Calculated properties

When In7P4As3 [R3m] is calculated with MACE-MPA-0 (machine-learned potential), the formation enthalpy is -0.23 eV/atom.
We ran DFT-PBEsol on WPt₅Pd₂ [Fmmm] and found that its unit cell dimension a is 5.542 angstrom, its unit cell dimension b is 7.774 angstrom, its cell parameter along the c axis is 11.02 angstrom, its mass density is 19.20 g/cm^3 and its average distance from each atom to its closest neighbor is 2.720 angstrom.
We ran rev-vdW-DF2 on Mn₃Co₄Pd [P4̄m2] (remark: doubtful: it includes the strain energy of another functional's geometry) and found that its formation enthalpy is 0.12 eV/atom.
When NiAgPt₅ [R3m] is calculated with DFT-r2SCAN, the total magnetic moment per atom is 0.20 Bohr magnetons per atom.